DFT results

Ge (germanium), substitutional Cr dopant; r2SCAN with HSE06 band edges (remark: further charges may be stable); emission width at 300 K (electron capture at charge 0): 0.22 eV
MgZn2Te3 (Cc), Te on Zn's site, site 4a at 0.0 0.25 0.5; r2SCAN+rVV10 with HSE06 band edges; emission width at 300 K (hole capture at charge -1): 0.45 eV
scheelite-type calcium selenate, H interstitial defect; r2SCAN with HSE06 band edges; emission width at 300 K (hole capture at charge 0): 0.84 eV
hexagonal boron nitride, As interstitial defect; HSE06; emission width at 300 K (hole capture at charge -1): 0.63 eV